First-principles data

According to PET-OMat-S (machine-learned potential), Ta2Nb2SiP7 in P1 has an E_form of -0.57 eV atom⁻¹.
At the MS-B86bl level, Co3PtAl4 in Im-3m shows an E_form of -0.73 eV atom⁻¹.